{"compound": "Pb2IrO6", "space_group": "P4_2/mnm", "system": "V_{O} (q = 0)", "method": "r2SCAN", "M_tot(with vacancy) − M_tot(pristine) [Bohr magnetons]": -0.23}
{"compound": "Ge4Te3Se", "space_group": "P2/c", "system": "neutral Se vacancy", "method": "r2SCAN+rVV10", "M_tot(with vacancy) − M_tot(pristine) [Bohr magnetons]": 0.00}
{"compound": "Cs2NiO2", "space_group": "I4/mmm", "system": "V_{Ni} (q = 0)", "method": "r2SCAN+U", "M_tot(with vacancy) − M_tot(pristine) [Bohr magnetons]": 2}
{"compound": "Ce3Pd6Sb5", "space_group": "Pmmn", "system": "V_{Sb} (q = 0)", "method": "r2SCAN", "M_tot(with vacancy) − M_tot(pristine) [Bohr magnetons]": 0.01}
{"compound": "MgCd4S5", "space_group": "I-4", "system": "V_{Cd} (q = 0)", "method": "r2SCAN+rVV10", "M_tot(with vacancy) − M_tot(pristine) [Bohr magnetons]": 0.00}
{"compound": "Sr3PaO6", "space_group": "R-3", "system": "neutral O vacancy", "method": "r2SCAN", "M_tot(with vacancy) − M_tot(pristine) [Bohr magnetons]": -2.06}
{"compound": "SrAl4O7 (strontium dialuminate)", "space_group": "C2/c", "system": "V_{O} (q = 0)", "method": "r2SCAN", "M_tot(with vacancy) − M_tot(pristine) [Bohr magnetons]": 0.00}
{"compound": "KTlGeTe5", "space_group": "I4/mcm", "system": "V_{Te} (q = 0)", "method": "r2SCAN", "M_tot(with vacancy) − M_tot(pristine) [Bohr magnetons]": 0.00}
{"compound": "YZr4N5", "space_group": "C2/m", "system": "V_{N} (q = 0)", "method": "r2SCAN", "M_tot(with vacancy) − M_tot(pristine) [Bohr magnetons]": 0.00}
{"compound": "Ti2FePd9", "space_group": "P4/mmm", "system": "V_{Pd} (q = 0)", "method": "r2SCAN", "M_tot(with vacancy) − M_tot(pristine) [Bohr magnetons]": 0.05}
{"compound": "ScInS2", "space_group": "P6_3/mmc", "system": "V_{S} (q = 0)", "method": "r2SCAN", "M_tot(with vacancy) − M_tot(pristine) [Bohr magnetons]": 0.00}
{"compound": "CdIn2Ga2P4Se", "space_group": "R3m", "system": "neutral Se vacancy", "method": "r2SCAN+rVV10", "M_tot(with vacancy) − M_tot(pristine) [Bohr magnetons]": 0.00}
{"compound": "CaFe2O4-type BaDy2O4", "system": "V_{O} (q = 0)", "method": "r2SCAN", "remark": "4f moments left out", "M_tot(with vacancy) − M_tot(pristine) [Bohr magnetons]": 0.00}
{"compound": "Sr2NiNbO6", "space_group": "I4/m", "system": "neutral O vacancy", "method": "r2SCAN", "M_tot(with vacancy) − M_tot(pristine) [Bohr magnetons]": 2}
{"compound": "AgScSe2", "space_group": "R3m", "system": "V_{Ag} (q = 0)", "method": "r2SCAN+rVV10", "M_tot(with vacancy) − M_tot(pristine) [Bohr magnetons]": 0.00}
{"compound": "BaPb2(SO4)3", "space_group": "P1", "system": "neutral O vacancy", "method": "r2SCAN", "M_tot(with vacancy) − M_tot(pristine) [Bohr magnetons]": 0.00}
{"compound": "Cd2ZnSe3", "space_group": "Imm2", "system": "V_{Se} (q = 0)", "method": "r2SCAN+rVV10", "M_tot(with vacancy) − M_tot(pristine) [Bohr magnetons]": 0.00}
{"compound": "VCrGeC", "space_group": "P-3m1", "system": "Vac_{C} (q = 0)", "method": "r2SCAN", "M_tot(with vacancy) − M_tot(pristine) [Bohr magnetons]": 0.00}
{"compound": "rhombohedral praseodymium aluminate", "system": "V_{O} (q = 0)", "method": "r2SCAN+rVV10", "remark": "4f moments left out", "M_tot(with vacancy) − M_tot(pristine) [Bohr magnetons]": 0.00}
{"compound": "LaMgPd", "space_group": "P-62m", "system": "neutral La vacancy", "method": "r2SCAN", "M_tot(with vacancy) − M_tot(pristine) [Bohr magnetons]": 0.00}
{"compound": "CrMnPt6", "space_group": "P4/mmm", "system": "V_{Mn} (q = 0)", "method": "r2SCAN", "M_tot(with vacancy) − M_tot(pristine) [Bohr magnetons]": 5.19}
{"compound": "sulvanite copper niobium sulfide", "system": "V_{S} (q = 0)", "method": "r2SCAN", "M_tot(with vacancy) − M_tot(pristine) [Bohr magnetons]": 0.00}
{"compound": "SrIn2As2", "space_group": "P6_3/mmc", "system": "V_{In} (q = 0)", "method": "r2SCAN+rVV10", "M_tot(with vacancy) − M_tot(pristine) [Bohr magnetons]": 0.00}
{"compound": "Sc3Bi2Te", "space_group": "C2/m", "system": "neutral Te vacancy", "method": "r2SCAN+rVV10", "M_tot(with vacancy) − M_tot(pristine) [Bohr magnetons]": 0.00}